First-principles data

| crystal | space group | case | theory | remark | mean electron effective mass [electron masses] |
|---|---|---|---|---|---|
| K2NaH3Cl6 | C2/m | - | r²SCAN | - | 0.49 |
| W2Mo3S4Se6 | Cm | - | rVV10 | doubtful | 0.72 |
| Ra2TlTaO6 | Fm-3m | - | HSE | - | 0.34 |
| In3Al2P4Sb | R3m | - | mBEEF | - | 0.12 |
| Fr4RbBr5 | Immm | - | r2SCAN+rVV10 | - | 0.34 |
| ZrHf2Se5S | Cm | - | LDA | doubtful | 0.46 |
| Sn2Ge2STe3 | Pm | - | r2SCAN+rVV10 | - | 0.18 |
| AlPSiS | P3m1 | two-dimensional (2D) nanosheet, 2 monolayers | HSE06+D3 | doubtful: two programs disagree under rVV10 | 0.74 |
| RbMgBi | P4/nmm | - | LDA | doubtful: the gap is so narrow that the bands may be inverted | 0.04 |
| Ba8Au2P2TeSeS2 | Pm | - | GGA-PBEsol | doubtful: the gap is so narrow that the bands may be inverted | 0.99 |
| Li2HPS4 | P1 | - | LDA | - | 1.32 |
| MgSn3O4 | I4mm | - | r²SCAN | doubtful: differences from other cells or methods may come from unequal k-meshes, smearings or other settings | 0.48 |